At the PET-OMat-S (machine-learned potential) level, FeCo2Pt (Pmmm) shows a ΔEf of -0.05 eV atom⁻¹. At the PET-MAD-S 1.6 (machine-learned potential) level, HfTaN2 (P4/nmm, no. 129) shows a ΔEf of -1.47 eV atom⁻¹. At the PBE level, copper(II) pyrovanadate (Cu2V2O7) (C2/m, no. 12) shows a ΔEf of -1.71 eV atom⁻¹. According to MACE-MPA-0 (machine-learned potential), Ti3Mo3Co7 (R3m, no. 160) has a ΔEf of -0.21 eV atom⁻¹. According to r2SCAN, ZrSi3Ge4 (Pmm2, no. 25) has a ΔEf of 0.19 eV atom⁻¹. According to PBEsol, NaBiSn2O6 (P4/mmm, no. 123) has a ΔEf of -1.53 eV atom⁻¹. At the r2SCAN level, Co3Ni (P-6m2) (remark: doubtful: it includes the strain energy of another functional's geometry) shows a ΔEf of -0.01 eV atom⁻¹. At the MACE-MPA-0 (machine-learned potential) level, sodium lanthanum titanate (NaLaTi2O6) (Imm2, no. 44) shows a ΔEf of -3.18 eV atom⁻¹. At the PET-OMat-S (machine-learned potential) level, Ru2CoCu (Pmm2, no. 25) shows a ΔEf of 0.23 eV atom⁻¹. According to PBE+U, AuCrSiO4 (Pnma, no. 62) has a ΔEf of -1.95 eV atom⁻¹. According to PBE, HfWO5 (I4mm, no. 107) (remark: doubtful: it includes the strain energy of another functional's geometry) has a ΔEf of -2.58 eV atom⁻¹. According to PBE, Y2O3 (R-3c) has a ΔEf of -3.56 eV atom⁻¹. As measured, Y2O3 (Ia-3) has a formation enthalpy of -1906.7 kJ/mol.